Computed values

Crystal & Symmetry & Method & Remark & Result \\
\hline
BaCuTiTe3 & Cmcm & r2SCAN meta-GGA & the magnetic order is undecided & net spin moment 0.17 Bohr magnetons per atom \\
Ni2Rh2O5 & P-3 & r2SCAN+U & - & atomic volume 10.1 A^3/atom \\
Li4Hg2O3 & C2/m & r2SCAN meta-GGA & - & calculated band gap E_g 1.14 eV \\
La2TbTiO6 & Cmc21 & r2SCAN+U & 4f moments left out; the magnetic order is undecided & maximum atomic magnetic moment μ_max 0.58 Bohr magnetons; J_s 0.08 T; energy gain of the FM state over the most stable alternative spin configuration 0.0 meV per magnetic atom \\